Computed values

GGA-PBEsol run on half-Heusler PbPtHf finished: cell volume per atom = 21.8 Å³/atom
GGA-PBEsol run on HfNb2Mo3 (space group P4/mmm), Sc substituting for Nb, 1 in 8 finished: density of states N(E) averaged over approximately EF ± 0.4 eV = 1.099 states/eV per atom